Simulation summary

Within LDA, orthorhombic ordered Hf₁.₅Ti₀.₅Pt₃ [Amm2, no. 38] (remark: doubtful: it includes the strain energy of another functional's geometry) is found to have a ΔH_mix relative to Hf₂Pt₃ (I4/mmm) and Ti₂Pt₃ (I4/mmm) of 5.932 meV atom⁻¹.

Within r2SCAN+rVV10, PtNiZn3 [C2/c] is found to have a DOS near E_F (about ±0.2 eV) of 0.284 states/eV per atom.

Within r²SCAN, copper replacing magnesium (site 3 of 4) in tetragonal Mg₇NiO₈ [P4/mmm, no. 123] (1 out of 28) (remark: doubtful) is found to have a M_tot per cell of 7 μ_B and a maximum spin magnetic moment on a single atom of 1.683 μ_B.

the orthorhombic Pu₂Pt(0 1 0) surface [Pnma, no. 62] (t_film = 8.2 Å) was studied in r²SCAN, where its WF equals 2.75 eV.

Within optB88-vdW, cesium replacing barium in hexagonal BaPd₅ [P6/mmm, no. 191] (1 out of 6) is found to have a DOS near E_F (about ±0.4 eV) of 0.921 states/eV per atom.

Zinc replacing copper in tetragonal CuAsO₄ [I4̄, no. 82] (1 out of 4) was studied in r²SCAN, where its M_tot per cell equals 1 μ_B and its maximum spin magnetic moment on a single atom equals 0.151 μ_B.

A (100) film of Ti2MoAl3 (about 8 Å thick (on the ordered crystal's own axes), with Ge for the outermost Al) was studied in LDA, where its DOS near E_F (about ±0.2 eV) equals 0.661 states/eV per atom.

The (001) surface of EuI2 [P21/c] (7.7 Å film) was studied in PBEsol, where its maximum spin magnetic moment on a single atom equals 6.936 μ_B.

trigonal Al₆P₂As₃Sb [P3m1, no. 156] was studied in PBEsol, where its calculated largest E_g near the Fermi energy equals 0.423 eV and its calculated energy of the lowest unoccupied state relative to the highest occupied state equals 0.423 eV.

Within r2SCAN0, orthorhombic In₃VO₄ [Imm2, no. 44] is found to have a calculated band gap of 2.41 eV.

As substituting for S in CsAcS2 [R-3m] (1 in 14) was studied in TASK, where its M_tot per cell equals 0.997 μ_B and its maximum spin magnetic moment on a single atom equals 0.373 μ_B.

A neutral zinc-on-cadmium antisite (site 1 of 3) in orthorhombic ordered Cd₀.₆Zn₀.₄S₀.₈Te₀.₂ [Imm2, no. 44] (pure-element reservoirs, 30-atom supercell) was studied in r²SCAN, where its E_form equals -0.18 eV.

Within HSE12+SOC, the monoclinic Pb₃SnSSe₃(0 1 0) surface [Cm, no. 8] (t_film = 6.4 Å) is found to have an ionization potential of 4.89 eV.

Lead replacing indium in tetragonal Ca₂Cu₃InGa₄ [P4̄m2, no. 115] (1 out of 4) was studied in r2SCAN+rVV10, where its DOS near E_F (about ±0.4 eV) equals 0.352 states/eV per atom.

Within MACE-MPA-0 (machine-learned potential), LaScO3 [P-6m2] is found to have a lowest zone-center optical phonon frequency (negative if imaginary) of 128.2 cm⁻¹.

Mercury replacing indium in monoclinic indium disilicate [C2/m, no. 12] (1 out of 6) was studied in GAM, where its M_tot per cell equals 0.999 μ_B and its maximum spin magnetic moment on a single atom equals 0.141 μ_B.